HSE predicts that lithium lutetium niobium oxide (LiLu2NbO6) [#14] (+1.6% biaxial strain in the (010) plane, other dimensions held) (remark: doubtful) has a hole effective mass mh* harmonically averaged over directions of 2.704 mₑ.
r²SCAN50 gives Ba2GeSe2S2 [P21/m] a calculated direct gap Eg,dir of 5.398 eV.
PET-OMat-S (machine-learned potential) predicts that cesium strontium hydride (CsSrH3) [#221] (+2% uniaxial strain along [001]) has a cell volume per atom of 23.7 Å^3/atom.
HSE predicts that the Ti-V-W compound TiV4W [#216] has a density of states within about 0.2 eV of the Fermi energy of 1.290 states/eV per atom.
r²SCAN predicts that rubidium iron bromide (Rb2FeBr5) [#107] (remark: not the ground state; doubtful) has a hole effective mass mh* harmonically averaged over directions of 2.688 mₑ.
AM05 gives Ni3PdTi2HfP4 [#6] (+2% biaxial strain in the (001) plane, other dimensions held) a density of states within about 0.4 eV of the Fermi energy of 0.410 states/eV per atom.
HSE predicts that the Eu-Pt-Ag compound EuPt4Ag [#216] (remark: not the ground state; doubtful) has a density of states within about 0.2 eV of the Fermi energy of 0.492 states/eV per atom.
GGA-PBEsol gives CoGeNi2Si4 [#25] (remark: doubtful: the average over energy may be far from the value at the Fermi level itself, and can even change the other way) a density of states within about 0.2 eV of the Fermi energy of 0.434 states/eV per atom.
r²SCAN gives Tl2CaSe2O8 [#166] an E_form of -1.32 eV per atom.
HSE gives Ba2WCuO6 [I4/mmm] (+2% biaxial strain in the (001) plane, other dimensions held) a calculated energy band gap of 2.72 eV.
GGA-PBEsol gives CuBaPS4 [#82] (+3% biaxial strain in the (001) plane) a calculated direct gap Eg,dir of 2.008 eV.
DD-r²SCANH predicts that ordered GaSb0.5P0.5 [#26] (on the lattice of Ga2AsP) has a calculated energy band gap of 1.01 eV.
GGA-PBEsol predicts that ordered Al0.25In0.75S [#12] (Cm order with 50% unlike pairs) has an E_form of -0.62 eV per atom.
GGA-PBEsol gives HNiOCl [#8] (spins 120° spiral) a largest atomic spin magnetic moment of 1.460 μ_B and a magnetic energy difference E − E(FM start) of -10.95 meV per Ni atom.
rVV10 predicts that C7H5NO5 [#2] has an effective mass of electrons of 3.39 mₑ.
r²SCAN predicts that indium silver antimonide (In2AgSb) [#123] has an E_form of 0.13 eV per atom.
HSE predicts that InSbS2 [#12] has a calculated direct gap Eg,dir of 1.388 eV.
r²SCAN predicts that the Ta-Ag-In compound Ta5AgIn4 [#123] (on the lattice of Hf5AgIn4) has a density of states within about 0.2 eV of the Fermi energy of 0.572 states/eV per atom.
rev-vdW-DF2 gives platinum sulfide (PtS2) [#166] (at 2 GPa) a calculated direct gap Eg,dir of 1.081 eV.
SCAN gives the Ba-Rh-Ru-Sn compound BaRhRuSn2 [#129] a reflectivity at 589 nm of 57.37 %, an extinction coefficient κ (λ = 589 nm) of 3.226, an index of refraction at 193 nm of 1.815 and an extinction coefficient κ (λ = 193 nm) of 1.621.
GGA-PBEsol gives manganese iron arsenide (Mn2FeAs) [#216] (+2% biaxial strain in the (110) plane) (remark: doubtful) a density of states within about 0.2 eV of the Fermi energy of 0.771 states/eV per atom, an average band velocity magnitude at EF of 1.646 10⁵ m/s, a spin polarization around the Fermi energy of 96.67 %, a largest atomic spin magnetic moment of 2.660 μ_B, a MAE per atom (> 0 for easy axis) of 0.007 meV atom⁻¹ and a MCA energy density (+ easy axis, − easy plane) of 0.092 MJ/m³.
PBEsol+SOC predicts that the Ti-Cu compound Ti3Cu4 [#139] has a total magnetic moment per atom of 0.06 μB per atom.
SCAN+rVV10 gives the Mg-Hf-In compound Mg2HfIn [#123] a density of states within about 0.2 eV of the Fermi energy of 0.429 states/eV per atom and an average band velocity magnitude at EF of 5.297 10⁵ m/s.
r²SCAN+rVV10 gives Pt4MoS6Se4 [#156] a crystal density of 7.687 g/cc, a mean nearest-neighbour distance of 2.440 Å, a lattice parameter a of 3.561 Å and a mean bond length between the Mo site and its 6 nearest neighbours of 2.528 Å.